DFT results

orthorhombic Ni₂PtCu (Cmmm, No. 65); r2SCAN; Drude plasma frequency: 5.78 eV; Fermi velocity vF (rms): 4.27 ×10⁵ m/s; product of resistivity and mean free path: 7.35 ×10⁻¹⁶ Ω m²; lowest plasma frequency ωp: 5.31 eV; largest intraband plasma frequency: 6.57 eV; resistivity × MFP along the best axis: 5.87 ×10⁻¹⁶ Ω m²
triclinic Sn₂SeS₃ (P1̄, No. 2); r2SCAN + SOC; magnitude of the valence-band spin splitting: 0.00 meV; valence-band spin-splitting coefficient α: 0.00 eV Å; spin splitting of the conduction band: 0.00 meV; conduction-band spin-splitting coefficient α: 0.00 eV Å
rhombohedral Ca₃Cd₃PdO₈ (R3̄m, No. 166); r2SCAN; 4d orbital population per Cd atom (occupied states): 9.9; VBM-referenced center of mass of the occupied Cd 4d partial DOS: -6.66 eV; 4d orbital population per Pd atom (occupied states): 7.9; VBM-referenced center of mass of the occupied Pd 4d partial DOS: -3.37 eV; 2p orbital population per O atom (occupied states): 5.2; VBM-referenced center of mass of the occupied O 2p partial DOS: -2.08 eV
monoclinic Ba₂InGa₂Sb₄ (C2/m, No. 12); r2SCAN+rVV10; N_5d(EF) of Ba in states/(eV·Ba atom): 0.13; N_5s(EF) of In in states/(eV·In atom): 0.11; N_5p(EF) of In in states/(eV·In atom): 0.089; N_4s(EF) of Ga in states/(eV·Ga atom): 0.099; N_4p(EF) of Ga in states/(eV·Ga atom): 0.17; N_5s(EF) of Sb in states/(eV·Sb atom): 0.020
orthorhombic Ba₂SeF₂ (Fddd, No. 70); HSE06; calculated VBM–CBM gap: 3.64 eV
tetragonal CaZr(AsO₄)₂ (I4̄m2, No. 119); GW (G₀W₀@r2SCAN); calculated VBM–CBM gap: 6.67 eV
AuZnIn (F-43m); r2SCAN; 5p orbital population per In atom (occupied states): 2.5; occupied In 5p band centre relative to EF: -3.22 eV
Ca2Zn2Ga (Immm); r2SCAN; imaginary part of the dielectric constant due to interband transitions at 3 eV: 7.4; imaginary part of the dielectric constant due to interband transitions at 5 eV: 5.1
CsCl-type LaTl (Pm-3m); r2SCAN; average Bader charge of La: 1.25 e; average Bader charge of Tl: -1.25 e
tetragonal VPd₉Ag₂ (P4/mmm, No. 123); r2SCAN; average volume per atom: 15.2 Å³/atom
monoclinic LaCuTe₂ (P2₁/c, No. 14); r2SCAN+rVV10; energy above the hull (EAH): 45 meV/atom; cohesion energy: 4.53 eV atom⁻¹; density ρ: 6.85 g/cc; E_form (SOC): -1.179 eV atom⁻¹
rhombohedral Ba₃LaScS₆ (R3̄c, No. 167); r2SCAN+rVV10; DOS effective mass md* of the conduction band: 5.7 m0; effective conduction band density of states (300 K): 3.4e+20 cm^-3; spacing of the two lowest CBs: 0.27 eV; hole effective mass mh*: 2.8 m0; hole density-of-states effective mass: 4.1 m0; VB effective density of states at room temperature: 2.1e+20 cm^-3
monoclinic CdMnI₄ (C2/m, No. 12); r2SCAN+U+rVV10; avg. Bader vol. (Cd): 18.4 Å^3; avg. Bader vol. (Mn): 13.7 Å^3; avg. Bader vol. (I): 44.3 Å^3
monoclinic MgAg₂Au₂ (C2/m, No. 12); r2SCAN; E_f: -0.27 eV atom⁻¹
Dion–Jacobson RbNaCa₂Nb₄O₁₃; r2SCAN; electric field gradient (EFG) Vzz at rubidium nuclei: 1.88 ×10²¹ V/m²; EFG asymmetry (Rb): 0.00; Rb NQCC (absolute value): 6.06 MHz; highest nuclear quadrupole resonance frequency of rubidium: 3.03 MHz; electric field gradient (EFG) Vzz at sodium nuclei: 0.21 ×10²¹ V/m²; EFG asymmetry (Na): 0.00
triclinic PaSe₂BrCl (P1̄, No. 2); r2SCAN+rVV10; dNN(Se–Se): 2.35 Å; nearest-neighbour bond length d(Pa–Cl): 2.76 Å; nearest-neighbour bond length d(Pa–Br): 2.91 Å
orthorhombic CaMg₂Cu (Cmcm, No. 63); r2SCAN; bare conduction-electron plasma energy Ep: 4.96 eV; minimum Drude plasma frequency over polarization directions: 4.07 eV; lowest plasmon energy ħω_pl: 10.57 eV; localized surface plasmon resonance quality factor −ε1/ε2 at 633 nm: 0.70; solar energy absorption of an opaque layer: 24 %; T_vis of a 10 nm film: 28 %
tetragonal Ca₂Ni₃PtP₄ (P4̄m2, No. 115); r2SCAN; electric field gradient (EFG) Vzz at calcium nuclei: -0.12 ×10²¹ V/m²; EFG asymmetry (Ca): 0.11; Ca NQCC (absolute value): 0.117 MHz; highest nuclear quadrupole resonance frequency of calcium: 0.025 MHz
tetragonal La₂ScAs₂ (P4/mbm, No. 127); r2SCAN+rVV10; μ_0M_s: 0.055 T; spin polarization P at the Fermi energy: 47 %
Y5RuSb2 (Pnma); r2SCAN+rVV10; N_4d(EF) of Y in states/(eV·Y atom): 0.86; N_4d(EF) of Ru in states/(eV·Ru atom): 0.28; N_5s(EF) of Sb in states/(eV·Sb atom): 0.012; N_5p(EF) of Sb in states/(eV·Sb atom): 0.13
triclinic CuCdF₅ (P1̄, No. 2); r2SCAN; nearest-neighbour bond length d(Cu–F): 1.85 Å; nearest-neighbour bond length d(Cd–F): 2.14 Å
triclinic RbSrFe₂Br₈ (P1, No. 1); r2SCAN+U+rVV10; CBM effective mass: 38.00 m0
trigonal CsNpBr₆ (P3̄1c, No. 163); r2SCAN+U; maximum integrated spin magnetization within an atomic sphere: 2.50 Bohr magnetons; energy of the most stable non-altermagnetic spin configuration with respect to the most stable altermagnetic one: -3.9 meV per magnetic atom
hexagonal Au₅Zn₃In (P6₃/mcm, No. 193); r2SCAN; imaginary part of the dielectric constant due to interband transitions at 3 eV: 7.6; imaginary part of the dielectric constant due to interband transitions at 5 eV: 3.5
rhombohedral La₂Au₁₇ (R3̄m, No. 166); r2SCAN; calculated band gap with SOC: 0.00 eV
Mg2ZrRh (P4mm); r2SCAN; average Bader charge of Mg: 1.04 e; average Bader charge of Zr: 0.35 e; average Bader charge of Rh: -2.44 e
Ba4PtGa3 (Pmm2); r2SCAN; ρλ product along the least favorable axis: 48.4 ×10⁻¹⁶ Ω m²
SrSc2O4 (Fd-3m); r2SCAN; elastic constant C11: 163 GPa; elastic constant C12: 126 GPa; elastic constant C44: 66.1 GPa
RhPtSn2 (Pmc21); r2SCAN; DOS at EF: 0.23 per eV per atom
GaSbO3 (Pcca); r2SCAN; 4s orbital population per Ga atom (occupied states): 0.5; VBM-referenced center of mass of the occupied Ga 4s partial DOS: -6.81 eV; 4p orbital population per Ga atom (occupied states): 0.8; VBM-referenced center of mass of the occupied Ga 4p partial DOS: -4.63 eV; 5s orbital population per Sb atom (occupied states): 1.6; VBM-referenced center of mass of the occupied Sb 5s partial DOS: -6.56 eV
monoclinic SrAg₂SnSe₂S₂ (C2, No. 5); r2SCAN+rVV10; elastic constant C44: 14.9 GPa; elastic constant C55: 8.8 GPa; elastic constant C66: 17.1 GPa; elastic constant C15: 1.3 GPa; elastic constant C25: -3.0 GPa; elastic constant C35: 1.0 GPa
monoclinic YAuTe₂ (Cm, No. 8); r2SCAN+rVV10; energy above the hull (EAH): 58 meV/atom; cohesion energy: 4.31 eV atom⁻¹; density ρ: 7.75 g/cc; E_form (SOC): -1.010 eV atom⁻¹